optB88-vdW+SOC gives ScPd2Al3 (P6/mmm) a density of states within about 0.2 eV of the Fermi energy of 0.439 states/eV per atom.

TASK gives CaLa₂O₄ (Cmcm) (remark: doubtful) an orientationally averaged effective hole mass (harmonic average) of 1.239 m0.

r2SCAN meta-GGA gives Gd9ZnGa2 (Cmmm) a longitudinal sound velocity v_l (polycrystalline) of 3.240 km/s, a polycrystalline shear wave velocity of 1.829 km/s and an elastic Debye temperature θ_D of 197.6 K.

WC predicts that Sc₂CuAgTe₄ (Ima2) (remark: doubtful: it includes the strain energy of another functional's geometry) has a formation enthalpy of -0.73 eV atom⁻¹.

vdW-DF-C09 predicts that AgIn₃As₂S₂ (P4̄m2) has a formation enthalpy of -0.33 eV atom⁻¹.

r2SCAN meta-GGA gives Pt₂CuZn (I4/mmm) an elastic stiffness coefficient c13 of 182.1 GPa, an elastic stiffness coefficient c33 of 213.1 GPa, an elastic stiffness coefficient c44 of 90.86 GPa, a VRH Poisson's ratio of 0.360, a longitudinal sound velocity v_l (polycrystalline) of 4.266 km/s and a polycrystalline shear wave velocity of 1.993 km/s.

TASK gives AuRhO₂ (R3̄m) an electron band mass of 0.54 m0.

PET-OMat-S+D3(BJ) (machine-learned potential) gives PbZnTe2 (R3m) a G_VRH of 10.39 GPa, a Young's modulus E in the Hill approximation of 27.27 GPa, an elastic stiffness coefficient c11 of 52.13 GPa, an elastic stiffness coefficient c12 of 20.57 GPa, an elastic stiffness coefficient c13 of 13.45 GPa and an elastic stiffness coefficient c33 of 30.14 GPa.

SCAN+rVV10 gives HfTiC (R3m) (remark: doubtful: it includes the strain energy of another functional's geometry) a formation enthalpy of -0.76 eV atom⁻¹.

GGA-PBEsol predicts that PdNi₆Co₃Sn₂ (P3̄m1) has a formation enthalpy of 0.03 eV atom⁻¹.

TASK gives Sr₃W₂N₆ (I4/mmm) a density of states within about 0.4 eV of the Fermi energy of 0.075 states/eV per atom.

GGA-PBEsol gives ordered Sr₀.₅Ca₀.₅Sn₀.₅Ge₀.₅Se₂ (P2/m) (remark: doubtful: it relaxed to a cell whose proportions differ from the given one's by over 8%) an average volume per atom of 26.3 Å^3/atom.

BLYP gives TiNi2Al5 (I4/mmm) a formation enthalpy of -0.55 eV atom⁻¹.

HSEsol predicts that orthorhombic beryllium silicon nitride ((001) biaxial strain, ε = +0.75%) has a calculated lowest direct band-gap energy E_dir of 6.570 eV.

HSE06 hybrid DFT predicts that ordered CaCuCrTe₀.₅S₂.₅ (Pm) has a net magnetic moment μ of 0.50 μB per atom.

HSE06 hybrid DFT gives MgCrMoO₆ (Cm) a largest local magnetic moment (spin contribution) of 1.881 Bohr magnetons.